First-principles data

Compound & Space group & Case & Theory & Remark & Isotropic ⁹¹Zr hyperfine coupling a [MHz] \\
\hline
HfZrO4 & Pc & Mg on Hf's site next to W on Hf's site, polar orthorhombic phase, Hf and Zr in alternate (001) planes, charge -2, spin 1, about C1 symmetry, nucleus: Zr with 7 O at 2.03 to 2.26 Å, 3.4 Å from the atom with the most spin & r²SCAN on HSE06 geometries & hardly checked against measurements for such a metal; the isotropic part is numerically unsure by about 3 MHz; the isotropic part lacks core polarization; in a test radical the isotropic part was over 25% off the all-electron value & -6.98 \\
monoclinic O2Zr & - & Ge–vacancy defect pair (Ge_{Zr}–V_{O}), charge -1, spin 1/2, on the O site with 3 Zr at a mean 2.09 Å, about C1 symmetry, nucleus: Zr with 6 O at 2.04 to 2.28 Å, 2.89 Å from the atom with the most spin & PBEsol on HSE06 geometries & the isotropic part is numerically unsure by about 3 MHz; the isotropic part lacks core polarization & -17.7 \\